Q: What does r2SCAN give for the (110) surface of zinc-blende BP (F-43m) (20.8 Å film)?
A: The specific surface energy is 2.10 J/m^2.

Q: What does rSCAN give for HfTaNbC3 (110) (I4mm, tetragonal) (film thickness 4.5 Å) (remark: doubtful: it includes the strain energy of another functional's geometry)?
A: The specific surface energy is 1.85 J/m^2.

Q: What does PBEsol give for the (11-20) surface of AuGaPAs (R3m) (5.8 Å film) (remark: doubtful: it includes the strain energy of another functional's geometry)?
A: The specific surface energy is 0.49 J/m^2.

Task: estimate the SCAN result for alpha-cristobalite GeO2 (001) (P41212, tetragonal) (film thickness 7.3 Å) (remark: doubtful: it includes the strain energy of another functional's geometry).
Answer: specific surface energy 1.65 J/m^2

Q: What does vdW-DF-C09 give for WCrGe2Si2 (010) (Amm2, orthorhombic) (film thickness 9.1 Å) (remark: doubtful: it includes the strain energy of another functional's geometry)?
A: The specific surface energy is 2.27 J/m^2.

Q: What does PET-OMat-S (machine-learned potential) give for WCu (100) (P4/nmm, tetragonal) (film thickness 4.8 Å)?
A: The specific surface energy is 2.39 J/m^2.

Q: What does MACE-MPA-0 (machine-learned potential) give for ordered AlP0.5As0.5 (11-20) (R3m, rhombohedral) (film thickness 9.9 Å)?
A: The specific surface energy is 0.72 J/m^2.

Q: What does r2SCAN give for chalcopyrite MgSiP2 (110) (I-42d, tetragonal) (film thickness 8.1 Å)?
A: The specific surface energy is 0.90 J/m^2.

Task: estimate the MACE-MPA-0 (machine-learned potential) result for the (110) surface of TiWSi4 (F222) (4.0 Å film).
Answer: specific surface energy 1.95 J/m^2

Q: What does SevenNet-0 (machine-learned potential) give for alpha-NaHg (001) (film thickness 5.4 Å) (remark: doubtful)?
A: The specific surface energy is 0.20 J/m^2.

Q: What does PBEsol give for the (100) surface of anatase TiO2 (I41/amd) (7.6 Å film) (remark: doubtful: it includes the strain energy of another functional's geometry)?
A: The specific surface energy is 0.63 J/m^2.
In the lab, TiO2 (anatase, I41/amd) shows a mean surface energy of 0.7 J/m².

Q: What does MEAM (force field) give for the (100) surface of FeCoNi (Imm2) (3.6 Å film)?
A: The specific surface energy is 2.18 J/m^2.

Task: estimate the optB88-vdW result for HfO2 (100) (P42/nmc, tetragonal) (film thickness 7.1 Å) (remark: doubtful: it includes the strain energy of another functional's geometry).
Answer: specific surface energy 1.46 J/m^2

Task: estimate the RPBE result for the (010) surface of Ti2NbN3 (Immm) (6.5 Å film) (remark: doubtful: it includes the strain energy of another functional's geometry).
Answer: specific surface energy 0.95 J/m^2

Task: estimate the PBEsol result for rock-salt TiC (001) (film thickness 8.6 Å).
Answer: specific surface energy 1.91 J/m^2
In experiments on TiC (Fm-3m), the mean surface energy is 1.19 J/m² (polycrystal).

Q: What does rigid-ion Morse (force field) give for the (001) surface of Mg4ZnO5 (Immm) (22.1 Å film)?
A: The specific surface energy is 2.04 J/m^2.

Q: What does r2SCAN give for HfSiO4 (010) (Cmmm, orthorhombic) (film thickness 12.9 Å) (remark: doubtful: it includes the strain energy of another functional's geometry)?
A: The specific surface energy is 1.41 J/m^2.

Task: estimate the PBEsol result for the (100) surface of IrGa3 (P42/mnm) (9.7 Å film).
Answer: specific surface energy 1.61 J/m^2

Q: What does PBE give for PtIn2 (111) (Fm-3m, cubic) (film thickness 11.2 Å)?
A: The specific surface energy is 0.71 J/m^2.

Task: estimate the rev-vdW-DF2 result for the (110) surface of sphalerite (ZnS) (film thickness 5.7 Å) (remark: doubtful: it includes the strain energy of another functional's geometry).
Answer: specific surface energy 0.64 J/m^2

Q: What does PBE give for Sr2MgB2S6 (100) (C2/m, monoclinic) (film thickness 14.5 Å) (remark: doubtful: it includes the strain energy of another functional's geometry)?
A: The specific surface energy is 0.51 J/m^2.

Task: estimate the MACE-MPA-0 (machine-learned potential) result for TiFeSb (110) (F-43m, cubic) (film thickness 6.2 Å).
Answer: specific surface energy 1.46 J/m^2

Task: estimate the PBE result for the (010) surface of PbHfS3 (Pnma) (5.7 Å film).
Answer: specific surface energy 0.49 J/m^2

Task: estimate the PBEsol result for ordered PbS0.5Se0.5 (110) (P4/mmm, tetragonal) (film thickness 12.0 Å).
Answer: specific surface energy 0.24 J/m^2

Task: estimate the PBE result for the (111) surface of CoPd3 (Pm-3m) (4.5 Å film).
Answer: specific surface energy 1.36 J/m^2

Task: estimate the PBE result for TiTaAlC (11-20) (P63mc, hexagonal) (film thickness 6.1 Å).
Answer: specific surface energy 2.67 J/m^2

Task: estimate the SevenNet-l3i5 (machine-learned potential) result for the (001) surface of Sr2AgO4 (I4/mmm) (18.7 Å film).
Answer: specific surface energy 0.55 J/m^2

Q: What does r2SCAN give for Ta2NbC3 (010) (Immm, orthorhombic) (film thickness 6.7 Å) (remark: doubtful: it includes the strain energy of another functional's geometry)?
A: The specific surface energy is 1.59 J/m^2.

Q: What does PBE give for ordered In0.2Ga0.8P (100) (Imm2, orthorhombic) (film thickness 5.9 Å)?
A: The specific surface energy is 0.74 J/m^2.

Task: estimate the PET-OMat-S (machine-learned potential) result for Ti3HfCN3 (11-20) (R3m, rhombohedral) (film thickness 6.2 Å).
Answer: specific surface energy 2.71 J/m^2

Q: What does MACE-MPA-0 (machine-learned potential) give for the (010) surface of NiCu5 (Cmmm) (5.3 Å film)?
A: The specific surface energy is 1.38 J/m^2.

Q: What does PBEsol give for Pb5S3SeTe (11-20) (R3m, rhombohedral) (film thickness 8.6 Å)?
A: The specific surface energy is 0.34 J/m^2.